Computed values

## Mg2AgInSe4 in No. 121
hybrid DFT (HSE06) results
calculated min. direct gap: 2.188 eV
harmonic mean of the directional hole effective masses: 0.432 mₑ
G_VRH: 16.02 GPa
Hill-averaged Young's modulus: 43.28 GPa
elastic modulus C11: 62.00 GPa
elastic modulus C12: 42.72 GPa

## Cs4H4TeS3 in No. 8
DFT (PBEsol) results
conduction-band effective mass: 0.46 mₑ

## Hf6NiGe2 in No. 189
PET-OMat-S (machine-learned potential) results
elastic modulus C44: 77.86 GPa
Poisson's ratio (Voigt–Reuss–Hill average): 0.289
speed of sound (longitudinal, polycrystalline): 4.129 km s⁻¹
transverse sound velocity v_t of the polycrystalline aggregate: 2.250 km s⁻¹
Debye temperature from elastic constants: 279.5 K

## MgLaCu2 in Fm-3m, +3.6% biaxial strain in the (111) plane
hybrid DFT (HSE06) results
remark: without LO-TO splitting
highest-frequency Γ mode without LO–TO splitting: 234 1/cm